{"formula": "bare monoclinic WO3(001)", "case": "etch step CF4(g) → CF3 (on 1 O) + F (on 1 W) (CF4 breaking its C-F bond), 1.08 nm² cell", "xc": "transition-state theory on HSE06-D3(BJ)//r2SCAN+rVV10", "remark": "not checked against measurements; a lower path may exist", "log10 of the rate per vacant site in s⁻¹ for barrier crossing from the gas phase, 1 Torr and 25 °C": -46.7, "log10 of the rate per vacant site in s⁻¹ for barrier crossing from the gas phase, 1 Torr and 250 °C": -25.9, "log10 of the rate per vacant site in s⁻¹ for barrier crossing from the gas phase, 1 Torr and 600 °C": -14.6, "log10 k_ads→TS (s⁻¹) at 25 °C, adsorbed state as reactant": -39.7, "log10 k_ads→TS (s⁻¹) at 250 °C, adsorbed state as reactant": -17.5, "log10 k_ads→TS (s⁻¹) at 600 °C, adsorbed state as reactant": -5.7}
{"formula": "cleavage of nitrogen from surface-bound CH2CH(CH2)N, with CH2CHCH2 and N both staying adsorbed, on NiAl(100) terminated by aluminum", "xc": "RPBE//rev-vdW-DF2", "remark": "not checked against measurements", "energy change of the surface reaction, each species adsorbed on its own [eV]": -0.28}
{"formula": "MgZn3Se4", "sg": "P-43m", "case": "Hf on Mg's site, an ordered alloy, with the pure elements as reservoirs", "xc": "rev-vdW-DF2 with HSE06 band edges", "remark": "not checked against measurements", "midgap formation energy [eV]": 1.10, "lowest-formation-energy charge state at midgap [e]": 2}
{"formula": "ZnInGaO4", "sg": "R3m", "case": "boron at the indium position, ordered model, defect charge +3, 1 unpaired electron, B relaxed off-centre, carriers not scattering phonons, 1·10²⁰ defects/cm³", "xc": "HSE06 (partly with r2SCAN force constants) + T-matrix and Boltzmann transport", "remark": "the same calculation in r2SCAN missed its lab check on dopants that give free carriers; the defect's scattering is probably a little low; leaves out scattering by the defect's spin or reorientation; the real, disordered material conducts heat much less well", "average phonon-defect scattering rate at 0.5 THz [ns⁻¹]": 0.20, "average phonon-defect scattering rate at 1 THz [ns⁻¹]": 3.3, "average phonon-defect scattering rate at 1.5 THz [ns⁻¹]": 16, "average phonon-defect scattering rate at 2 THz [ns⁻¹]": 53, "average phonon-defect scattering rate at 3 THz [ns⁻¹]": 120, "average phonon-defect scattering rate at 4 THz [ns⁻¹]": 150}
{"formula": "Ti on Ta's site in a stack of amorphous Ta2O5 between TiN(001) electrodes with 5.2 more O per nm²", "case": "2.6 Å from the electrode's outer plane at interface 1, at a site bonded to 1 N + 6 O, 8.6×10¹³ per cm²", "xc": "LAK", "remark": "one site in one model; not checked against measurements", "formation energy at the electrode's Fermi level (against hcp Ti and bcc Ta) [eV]": -0.19}
{"formula": "bare Ru(0001) surface", "case": "band of the C-H stretch of CH3 bonded to N (the 6th highest in wavenumber of 7 such; 4 modes per cell) at the reacting site after the step Ta(NMe2)5 → Ta(NMe2)4* + NMe2*, computational cell 1.0 nm² in area", "xc": "rev-vdW-DF2", "remark": "such values missed their lab check in r2SCAN+rVV10; the product may have lower forms", "harmonic band position averaged over modes with intensities as weights [cm^-1]": 2719}
{"formula": "vacancy-compensated La-doped Pca2₁ ZrO2, La on 12.5% of cation sites and vacancies on 3.12% of O sites", "case": "0% biaxial strain relative to the polar phase's (111) plane, lowest-energy orientation for this phase, one Zr28La4O62 SQS cell", "xc": "r2SCAN meta-GGA", "remark": "not checked against measurements; the best-oriented polar phase is strongly distorted", "pseudocubic short-axis length [angstrom]": 5.154, "intermediate axis length of the pseudocubic unit cell [angstrom]": 5.213, "longest pseudocubic axis [angstrom]": 5.292}
{"formula": "MoF6 adsorbed on hydroxylated wurtzite ZnO(0001), with 5.6 bridging OH per nm²", "case": "coverage 0.92 per nm², intact", "xc": "rev-vdW-DF2//r2SCAN+rVV10", "remark": "not checked against measurements; partly dissociated, with a bond stretched by over 18%; the slab has an unscreened polarization field; a bond of the surface opens", "adsorption energy (negative if bound) [eV]": -2.65}
{"formula": "isolated Fe(ads) at step B (triangular microfacet) of Rh(111)", "xc": "r2SCAN+rVV10", "remark": "this method missed its lab check on metal adatoms; the slab's magnetism may be an artefact", "E_ads at the step foot (vs. free atom, negative = bound) [eV]": -5.075}
{"formula": "amorphous indium gallium zinc oxide with an atomic ratio of In:Ga:Zn = 2:1:3", "case": "O atom (neighbours Zn at 2.06 Å (which has 6 O), In at 2.10 Å (5 O), Zn at 2.11 Å (5 O), In at 2.37 Å (6 O)), quenched structure 2, no defects, broadening of 1 eV, energy axis shifted so the ZnO peak matches experiment", "xc": "r2SCAN with a full core hole", "remark": "such values missed their lab check; a learned potential made the glass", "oxygen K-edge photoabsorption onset (defined by σ reaching 0.25 Mb) [eV]": 531.11, "center of mass of the O K-edge XAS spectrum between 528 and 548 eV [eV]": 538.15, "1st peak energy in O K-XANES (of 2 peaks) [eV]": 534.1, "O K-edge XAS peak position (peak 2 of 2) [eV]": 540.1}
{"formula": "GaN", "case": "interstitial phosphorus, neutral charge state, 1 unpaired electron, defect concentration 1 × 10²⁰ cm⁻³", "xc": "r2SCAN + T-matrix and Boltzmann transport", "remark": "this method missed its lab check; leaves out scattering by the defect's spin or reorientation", "average phonon-defect scattering rate at 1 THz due to force-constant changes only [ns⁻¹]": 0.20, "average phonon-defect scattering rate at 1.5 THz due to force-constant changes only [ns⁻¹]": 1.2, "average phonon-defect scattering rate at 2 THz due to force-constant changes only [ns⁻¹]": 4.5, "average phonon-defect scattering rate at 3 THz due to force-constant changes only [ns⁻¹]": 44, "average phonon-defect scattering rate at 4 THz due to force-constant changes only [ns⁻¹]": 130, "average phonon-defect scattering rate at 6 THz due to force-constant changes only [ns⁻¹]": 80}
{"formula": "initially bare MgO(100) with 2.8 O per 100 Å² replaced by S", "case": "reaction O(surface) + H2S(g) → S(surface) + H2O(g), periodic surface cell, 1.41 nm² in area", "xc": "r2SCAN+rVV10", "remark": "not checked against measurements", "average ΔE of reaction over the coverage range from zero to the present coverage [eV]": 0.33, "mean ΔE_rxn from 0.7 nm⁻² up to this coverage [eV]": 0.39}
{"formula": "As on Ga's site near the interface of HfO2 on GaAs(110)", "case": "1.1 Å into the GaAs from interface 2, the lower (110) face of GaAs against HfO2, at a site bonded to 3 As + 1 O", "xc": "HSE06 hybrid DFT", "remark": "one site in one model; one charge is only metastable; includes a wider rearrangement of the stack; the defect moves or rebonds away from this site; not converged with the cell's size; this method missed its lab check; includes rebonding", "1D configuration coordinate offset ΔQ, charge states -2/-4 [amu^½ Å]": 12.9}
{"formula": "gaseous LaEt3", "case": "name: triethyllanthanum", "xc": "binary-encounter-Bethe (BEB) theory on Hartree-Fock orbitals with an ωB97M-V threshold", "remark": "not checked against measurements", "total electron-impact ionization cross section at 50 eV [Å²]": 23.1, "total electron-impact ionization cross section at 70 eV [Å²]": 24.0, "total electron-impact ionization cross section at 100 eV [Å²]": 22.9, "total electron-impact ionization cross section at 200 eV [Å²]": 17.7, "total electron-impact ionization cross section at 500 eV [Å²]": 10.2, "total electron-impact ionization cross section at 1000 eV [Å²]": 6.12}
{"formula": "ScAl", "sg": "Pm-3m", "case": "gallium at the scandium position", "xc": "r2SCAN meta-GGA", "remark": "not checked against measurements", "dissolution energy of Ga with elemental bulk Ga and Sc as reference states [eV]": 1.19}
{"formula": "HfO2", "sg": "Pca21", "case": "carbon at the oxygen position, at the O site with 4 Hf neighbors (average distance 2.18 Å), spin moment 0 μB in the +2 charge state and 1 μB in the +1 charge state, with the +2 charge state in a metastable structure", "xc": "r2SCAN meta-GGA", "remark": "this method missed its lab check", "(2+/+) CTL above the VBM [eV]": 1.84, "(2+/+) CTL below the CBM [eV]": 3.10}
{"formula": "trimethylsilylated α-cristobalite SiO2(101) (2.4 OSiMe3/nm², 2.4 OH/nm²)", "case": "Cl atom (in Cl2OS; bonded to S; Cl-S 2.06 Å) of reacted SOCl2 (turned into CH3Cl2OS (with CH3 from the slab, on Si)), adsorption density 0.61 nm⁻²", "xc": "HSE06 ΔSCF on r2SCAN+rVV10 geometries", "remark": "its lab check passed, but had no case like this; one of several forms of this termination; other products may be lower; less sure, as electrons probably drifted into a level that the hole pulls down", "Cl 2p3/2 BE (vs. E_vac of the adsorbate-free surface, one-point calibration to experiment) [eV]": 205.02}
{"formula": "ordered Ge0.25Si0.75", "sg": "P-4m2", "case": "cerium at the silicon position, ordered alloy, Wyckoff 2g, site coordination 2 Si + 2 Ge, d_avg = 2.38 Å, all Δμ = 0 vs. the pure elements", "xc": "r2SCAN with HSE06 band edges", "remark": "not converged with the cell's size; not checked against measurements", "midgap formation energy [eV]": 2.16, "lowest-formation-energy charge state at midgap [e]": 1}
{"formula": "VC", "sg": "Fm-3m", "case": "O trapped at a vacancy of V, O coordinated to 5 V, host C in off-lattice positions", "xc": "r2SCAN meta-GGA", "remark": "run without spin, though r2SCAN would give the crystal moments", "partial charge on oxygen from Bader analysis [e]": -1.25, "O Bader volume [Å^3]": 10.0}
{"formula": "Si dangling bond back-bonded to two Si and one O near the HfSiO4/Si(001) interface", "case": "0.7 Å into the Si from interface 1, the upper (001) face of Si against HfSiO4, total charge -1, reaction: Si-H → H in one of that atom's back bonds", "xc": "r2SCAN + harmonic transition-state theory", "remark": "one path at one site in one model; a carrier stays in the bands, so the reacting atoms have another charge; only H's modes are counted, with one too many at the saddle; no tunnelling; the same calculation in HSE06 missed its lab check", "ratio of forward rate constants for H and D, kf(H)/kf(D), at 125 °C": 1.3, "ratio of forward rate constants for H and D, kf(H)/kf(D), at 400 °C": 1.1}
{"formula": "an O vacancy holding two H in amorphous In-Ga oxide (In:Ga = 1:2)", "case": "mean over sites", "xc": "HSE06 + transition-state theory with r2SCAN prefactors", "remark": "a learned potential made the glass; not checked against measurements; only 4 of 8 sites gave a value; a larger cell would probably lower r2SCAN's barrier at some sites", "log10 of the lowest-barrier hop rate per second, two H on metals → H2, charge 0, 100 °C": -7.7, "log10 of the lowest-barrier hop rate per second, two H on metals → H2, charge 0, 250 °C": -1.6, "log10 of the lowest-barrier hop rate per second, two H on metals → H2, charge 0, 400 °C": 1.8}
{"formula": "cell of 16 MgO formula units in the NaCl structure with 6 Be substituting for Mg", "case": "0 K clamped monodomain response, lowest-energy atomic arrangement found, zero-stress geometry in P1, axes apc ≤ bpc ≤ cpc", "xc": "r2SCAN+rVV10 with PBEsol's Born charges and ε∞", "remark": "this method missed its lab check; the rock-salt cell is probably only metastable; the rock-salt cell is far from its ideal form; r2SCAN+rVV10 misses the rise in permittivity seen in real (Be,Mg)O films", "c-axis static dielectric constant": 22.0}
{"formula": "Mo", "sg": "Im-3m", "case": "Mn-C pair (Mn on Mo's site and interstitial C), supercell, N_sites = 108", "xc": "RPBE on rescaled r2SCAN geometries", "remark": "not checked against measurements; the functionals find different magnetic states; the interaction reaches far, so further shells and periodic images may matter", "binding energy Eb in the most energetically favorable arrangement identified (positive values indicate attraction) [eV]": 0.790}
{"formula": "NH2NH* → NH2* + NH* on Ni(111)", "xc": "RPBE//rev-vdW-DF2", "remark": "not checked against measurements", "energy change of the surface reaction, each species adsorbed on its own [eV]": -1.23}